Zr5Ga2C3 (space group C2/m, No. 12), substitutional titanium impurity at the zirconium site (TiZr) (site 1 of 3), sublattice concentration 1/15 by PBEsol (remark: doubtful: it relaxed to a cell whose proportions differ from the given one's by over 8%) -> D(E) averaged from about 0.4 eV below to about 0.4 eV above E_F 0.349 states/eV per atom
GaAl2As3(10-10) surface (space group P6_3mc, No. 186), film 10.4 angstroms in thickness by PBEsol -> IP 5.20 eV
β-PbO2 (space group P4_2/mnm, No. 136), substitutional gold impurity at the lead site (AuPb), sublattice concentration 1/8 by PBEsol -> substitutional energy 2.98 eV
Sc3URe8 (space group P3m1, No. 156) by LDA (remark: doubtful: it includes the strain energy of another functional's geometry) -> formation energy referenced to the P63/mmc phases of URe2 and ScRe2 45.54 meV/atom